{"compound": "YCu3Se3", "space_group": "R-3", "system": "Mg_{Cu} center, 1/12 substitution", "method": "DFT (r2SCAN)", "remark": "doubtful: the moment doesn't fit the electron count, so bands are partly filled on this k-mesh", "total magnetization of the cell [μ_B]": 0.594, "max. atomic spin moment ms [μ_B]": 0.090}
{"compound": "Cd4HgZn3Se8", "space_group": "P3m1", "system": "v_{Cd}^{0} center (site 4 of 4), 48-atom simulation cell", "method": "DFT (r2SCAN)", "remark": "doubtful", "total magnetization of the cell [μ_B]": 0.222, "max. atomic spin moment ms [μ_B]": 0.051}
{"compound": "MnCrAlO4", "space_group": "Imma", "system": "v_{Al}^{0} center, 28-atom simulation cell", "method": "DFT-PBEsol", "total magnetization of the cell [μ_B]": 9.043, "max. atomic spin moment ms [μ_B]": 3.835}
{"compound": "Cs2UO2Cl4", "space_group": "C2/m", "system": "N_{O} center, 25% N substitution", "method": "DFT (r2SCAN)", "total magnetization of the cell [μ_B]": 1}
{"compound": "Hf2ZrS2Se4", "space_group": "P-3m1", "system": "Ta_{Zr} center, 1/4 substitution", "method": "DFT (LDA)", "remark": "doubtful", "total magnetization of the cell [μ_B]": 0.288, "max. atomic spin moment ms [μ_B]": 0.086}
{"compound": "SrNi4O8", "space_group": "R-3m", "system": "Pt_{Ni} center (site 1 of 2), 1/8 substitution", "method": "HLE16", "total magnetization of the cell [μ_B]": 3.996, "max. atomic spin moment ms [μ_B]": 1.518}
{"compound": "ZnAl2O4 spinel", "system": "Pt_{Zn} center, 1/4 substitution", "method": "DFT-PBEsol", "total magnetization of the cell [μ_B]": 2}
{"compound": "CsKNa2Te2", "space_group": "P4mm", "system": "v_{Na}^{0} center, 24-atom simulation cell", "method": "LAK", "remark": "doubtful", "total magnetization of the cell [μ_B]": 1}
{"compound": "antifluorite Mg2Ge", "space_group": "Fm-3m", "system": "vanadium-for-magnesium substitution, 1/32 substitution", "method": "HLE16", "total magnetization of the cell [μ_B]": 2.999, "max. atomic spin moment ms [μ_B]": 3.202}
{"compound": "InTaO4", "space_group": "Pnc2", "system": "Ta_{In}^{0} center, 24-atom simulation cell", "method": "DFT (r2SCAN)", "total magnetization of the cell [μ_B]": 1.938}
{"compound": "InGaAlP3", "space_group": "Cc", "system": "v_{Al}^{0} center, 36-atom simulation cell", "method": "DFT-PBEsol", "remark": "doubtful", "total magnetization of the cell [μ_B]": 0.104, "max. atomic spin moment ms [μ_B]": 0.022}
{"compound": "Li7TaO6", "space_group": "R3", "system": "Sn substituting for Li (site 1 of 3), 1 in 14", "method": "DFT-PBEsol", "total magnetization of the cell [μ_B]": 1, "max. atomic spin moment ms [μ_B]": 0.174}
{"compound": "Li5ReO6", "space_group": "C2/m", "system": "Ni_{Li} center (site 1 of 3), 1/20 substitution", "method": "r2SCAN+rVV10", "total magnetization of the cell [μ_B]": 1, "max. atomic spin moment ms [μ_B]": 1.618}
{"compound": "MgZn4S4Te", "space_group": "R3m", "system": "Sb_{S} center (site 3 of 4), 1/16 substitution", "method": "GAM", "remark": "doubtful", "total magnetization of the cell [μ_B]": 0.108, "max. atomic spin moment ms [μ_B]": 0.025}
{"compound": "delafossite YCuO2", "space_group": "R-3m", "system": "Hg_{Cu} center, 1/7 substitution", "method": "DFT (r2SCAN)", "total magnetization of the cell [μ_B]": 1, "max. atomic spin moment ms [μ_B]": 0.199}
{"compound": "Ba4SbBr5", "space_group": "C2/m", "system": "Se_{Br} center (3-fold site), 1/15 substitution", "method": "DFT (r2SCAN)", "total magnetization of the cell [μ_B]": 1, "max. atomic spin moment ms [μ_B]": 0.282}
{"compound": "La4N2O3", "space_group": "C2/m", "system": "neutral O vacancy (6-fold site), 45-atom cell", "method": "DFT-PBEsol", "remark": "doubtful", "total magnetization of the cell [μ_B]": 0.250, "max. atomic spin moment ms [μ_B]": 0.009}
{"compound": "MgZn3Se4", "space_group": "I-42m", "system": "Ag_{Zn} center (site 1 of 2), 1/12 substitution", "method": "DFT (r2SCAN)", "remark": "doubtful: the k-mesh, or the interpolation on it, may be too coarse", "total magnetization of the cell [μ_B]": 0.333, "max. atomic spin moment ms [μ_B]": 0.056}
{"compound": "NaSrVF6", "space_group": "P312", "system": "F_{i}^{0} center, 27-atom simulation cell", "method": "DFT-PBEsol", "total magnetization of the cell [μ_B]": 5, "max. atomic spin moment ms [μ_B]": 1.375}
{"compound": "Ca2AlTaO6", "space_group": "P21/c", "system": "N_{O} center (site 1 of 3), 1/24 substitution", "method": "DFT (r2SCAN)", "total magnetization of the cell [μ_B]": 1, "max. atomic spin moment ms [μ_B]": 0.633}
{"compound": "double perovskite Sr2CaMoO6", "system": "Lu_{Sr} center, 1/8 substitution", "method": "r2SCAN+D3(BJ)-ATM", "total magnetization of the cell [μ_B]": 0.999, "max. atomic spin moment ms [μ_B]": 0.229}
{"compound": "CsNa2As", "space_group": "Pmmn", "system": "Cd substituting for Na, 1 in 16", "method": "r2SCAN+D3(BJ)-ATM", "remark": "doubtful: the moment doesn't fit the electron count, so bands are partly filled on this k-mesh", "total magnetization of the cell [μ_B]": 0.750, "max. atomic spin moment ms [μ_B]": 0.103}
{"compound": "Cs3SnPSe7", "space_group": "P-1", "system": "v_{Cs}^{0} center (9-fold site), 24-atom simulation cell", "method": "DFT-PBEsol", "total magnetization of the cell [μ_B]": 1.001, "max. atomic spin moment ms [μ_B]": 0.235}
{"compound": "Sb3O4Cl", "space_group": "P2/c", "system": "neutral Cl vacancy, 32-atom cell", "method": "SCAN", "total magnetization of the cell [μ_B]": 1}